First-principles data

W3V4Ti2 in P-3m1 / MACE-MPA-0 (machine-learned potential) (remark: without LO-TO splitting) / ω_max(Γ) 260 cm-1
Co2Ti2Y(100) in I4/mmm, 8.2 Å film / hybrid DFT (HSE06) / work function 3.6 eV
NiPd3Fe2(100) in C2/m, 3.9 Å film / hybrid DFT (HSE06) / total magnetic moment per atom 1.4 μB/atom
MgPbSSe in P-6m2, (11-20) surface, 8.0 Å film / HISS / computed minimum direct band gap 2.537 eV